r²SCAN predicts that Co8B3C (#12) has a density of 7.861 g/cm³, a mean distance to the nearest neighbour of 1.916 Å, a lattice constant a of 7.713 Å, a lattice constant b of 6.064 Å, a lattice constant c of 5.908 Å and a β of the conventional cell of 127.9 °.
HSE gives Ir3Te2 (iridium telluride) (#155) a computed band gap of 0.00 eV.